DFT results

We ran PET-OMAD-S (machine-learned potential) on O4 Sn1 Zn2 in No. 55 ((001) plane strained biaxially by -0.5%) and found that its energy relative to the unstrained cell is 0.459 meV/atom and its mean in-plane stress, positive in tension is -1.265 GPa.